DFT-r2SCAN run on Ti5Nb2Mo5 in C2/m finished: net magnetization = 0.00 μ_B/atom
DFT-r2SCAN run on Ge7Hf24O64Si in P-42m finished: net magnetization = 0.00 μ_B/atom
DFT-r2SCAN run on Ge2InO7Tb in C2/c (remark: 4f moments left out) finished: net magnetization = 0.00 μ_B/atom
DFT-r2SCAN run on LaNiGa in Pnma finished: net magnetization = 0.00 μ_B/atom